## Cs2SnI4Cl2 [I4/mmm, No. 139]
rSCAN results
remark: doubtful: it includes the strain energy of another functional's geometry
formation energy referenced to the Fm-3m phases of Cs2SnI6 and Cs2SnCl6: 21.76 meV atom⁻¹